| Crystal | Case | Method | Nearest-neighbour La–Te distance, charge state +1 [Å] | Δr(La) from the lattice site, q = +1 [Å] |
|---|---|---|---|---|
| rhombohedral germanium monotelluride | La on the Ge site | r2SCAN+rVV10 | 3.12 | 0.38 |